Calculated properties

We ran HSE06 on r2SCAN geometries on an O atom (bonded to 3 Ga; 2.92 Å from the defect) at an O vacancy (charge 0; the missing O was bonded to 2 Ga and 1 Zn; nearest metals Ga at 2.3 Å, Zn at 2.7 Å, Ga at 3.1 Å, Ga at 3.2 Å and Zn at 3.5 Å) in amorphous InGaZnO₄ (remark: such values missed their lab check; a learned potential made the glass; includes a lasting rearrangement of the glass) and found that its quadrupole coupling C_Q of ¹⁷O is 5.43 MHz.